Ir_Ga in hexagonal gallium mononitride (charge +1, spin 1/2, about Cs symmetry, nucleus: Ir with 4 N at 1.97 to 2.00 Å, part of the defect and with the most spin) was studied in HSE06 hybrid DFT (remark: transition-metal guests' couplings missed their lab check; much of the isotropic part may be the PAW potential's error; the PAW potential made test molecules' isotropic parts too large; the orbital term is left out, and may be large; the isotropic part lacks core polarization; in a test radical the isotropic part was over 25% off the all-electron value), where its Fermi contact hyperfine coupling of ¹⁹³Ir equals -69.0 MHz.